First-principles data

Crystal & Space group & Method & Bulk elastic modulus [GPa] \\
\hline
VSiSb & P4/nmm & PET-MAD-S 1.6 (machine-learned potential) & 138 \\